Calculated properties

When the (100) face of Rh1 Si1 Ta1 in Pnma (9.5 Å thick film) is calculated with PET-OMat-S (machine-learned potential), the surface energy is 3.0 J/m2.